According to PBEsol (partly with r2SCAN force constants) + T-matrix, interstitial B in diamond cubic Si [Fd-3m] (charge -1) (remark: not checked against measurements; rough, as its electronic state depends on the k-points; sensitive to a small gap between the defect's levels) has a lowest resonant phonon-scattering frequency (sharp or broad, from the scattering phase shifts) of 2.6 THz.
At the r2SCAN+rVV10//rev-vdW-DF2 level, the reaction Ru(C6H6)(chd)* → Ru(chd)* + C6H6* on Al-terminated RuAl(100) precovered with 6.2 CH3 per nm² (1.61 nm² cell, chd: 1,3-cyclohexadiene) (remark: the same calculation in rev-vdW-DF2 missed its lab check on clean surfaces' barriers) shows an activation barrier from the adsorbed reactant of 1.64 eV and an energy of the transition state relative to the gas-phase reactant of 0.75 eV.